Calculated properties

crystal, space group, case, functional, remark, result
orthorhombic Ni2ZnHgGa2, Pmmm, 1 + 1 superlattice, SCAN+rVV10, -, reflectance at 589 nm 37.59 %; refractive index at 589 nm 2.091; extinction coefficient at 589 nm 1.961; refractive index at 193 nm 1.072; extinction coefficient at 193 nm 2.046
orthorhombic PdAgAuSe, Amm2, 1 + 1 superlattice, TPSS, doubtful: it includes the strain energy of another functional's geometry, energy of formation 0.0 eV per atom